Computed values

| Crystal | Space group | Case | Functional | E$_{sol}$(P_Ti) [eV] | ΔH$_{sol}$(P on Ti site) at saturation [eV] | ΔV per P-for-Ti substitution [Å3] | Binding energy E$_{bind}$ of the P–vacancy pair (P on the Ti sublattice) [eV] |
|---|---|---|---|---|---|---|---|
| rock-salt TiN | Fm-3m | dilute P solute | r²SCAN | 3.49 | 3.49 | -1.9 | 0.63 |